DFT results

Calculations on a surface Co atom (bonded to 9 Co, and to 2 Si of the adsorbate; 0.1 Å above the adsorbate-free surface's top heavy atom) beside reacted Si2Cl6 (split into Cl3Si2 (on Co) and 3 × Cl (on Co)) on bare Co(0001) surface (coverage 1.19 per nm²) with r2SCAN ΔSCF on r2SCAN+rVV10 geometries (remark: its lab check passed, but had no case like this; its calibration, in a metal, may not carry over; other products may be lower; about the mean of a spin-split line) yield a core-level Co 2p3/2 binding energy (from the Fermi level, calibrated to one measured line) of 778.38 eV.

With RPBE ΔSCF on r2SCAN+rVV10 geometries, we obtain for a surface Co atom (bonded to 7 Si, and to I of the adsorbate; 0.5 Å below the adsorbate-free surface's top heavy atom; one of 2 alike) beside reacted SiH2I2 (split into SiH2 (on Co and Si) and 2 × I (on Co and Si)) on bare CoSi2(111) slab whose topmost trilayer is Si–Co–Si (coverage 0.91 per nm²) (remark: its lab check passed, but had no case like this; its calibration, in a metal, may not carry over; other products may be lower) a core-level Co 2p3/2 binding energy (from the Fermi level, calibrated to one measured line) of 778.42 eV.